DFT results

Q: What does r2SCAN give for a sheet of Hf<sub>4</sub>ZrSe<sub>10</sub> (biaxial in-plane strain ε = +0.75%)?
A: The mean nearest-neighbour distance is 2.682 Å, the separation of the outermost nuclei along the surface normal is 3.087 Å, the smallest first-neighbour distance of zirconium is 2.703 Å and the longest Zr–X distance (X = first-shell neighbor) is 2.703 Å.

Task: estimate the HSE06 result for tetragonal Ca<sub>2</sub>TiO<sub>4</sub> [P4<sub>1</sub>22] (+1.5% strain applied along the [001] axis).
Answer: strain averaged over the two transverse directions -0.529 %

Q: What does r2SCAN give for rhombohedral Ga [R-3m]?
A: The mean density of states in a window of roughly ±0.4 eV centred on E<sub>F</sub> is 0.228 states/eV per atom.

Task: estimate the TPSS result for monoclinic VRe [P2<sub>1</sub>/m] ([010], [100] shear strain component = +1.5%).
Answer: mean density of states in a window of roughly ±0.2 eV centred on E<sub>F</sub> 0.584 states/eV per atom and mean magnitude of the group velocity on the Fermi surface 5.294 10⁵ m/s

Task: estimate the LDA result for tetragonal AuSn<sub>4</sub> [I4<sub>1</sub>/a] (remark: doubtful: it includes the strain energy of another functional's geometry).
Answer: E − E(Ccce) 49.40 meV atom⁻¹

Q: What does PBEsol give for orthorhombic BeMg<sub>2</sub>Te<sub>3</sub> [Cmc2<sub>1</sub>]?
A: The volume is 29 Å³ per atom.

Q: What does HSE06 give for cubic Ta<sub>6</sub>PdPt [Pm-3]?
A: The volume is 17 Å³ per atom.

Task: estimate the PBEsol result for Sc2AlN3 [Cmc21] (remark: doubtful).
Answer: static k value 21